DFT results

* 5-layer stack of H-MoTe2 in AbA CaC AbA BcB CaC stacking, site letters run upward through the stack, cations lowercase and anions uppercase: DFT-LDA (remark: not checked against measurements) van der Waals gap between the facing atomic planes of layers 1 and 2 from the bottom 3.334 Å, van der Waals gap between the facing atomic planes of layers 2 and 3 from the bottom 3.343 Å, van der Waals gap between the facing atomic planes of layers 3 and 4 from the bottom 3.339 Å, van der Waals gap between the facing atomic planes of layers 4 and 5 from the bottom 3.331 Å
* 4-layer stack of MoSi2N4 in AbBcBbA BcCaCcB CaAbAaC BcCaCcB stacking, site letters run upward through the stack, cations lowercase and anions uppercase: DFT-LDA (remark: not checked against measurements) van der Waals gap between the facing atomic planes of layers 1 and 2 from the bottom 2.999 Å, van der Waals gap between the facing atomic planes of layers 2 and 3 from the bottom 2.996 Å, van der Waals gap between the facing atomic planes of layers 3 and 4 from the bottom 2.998 Å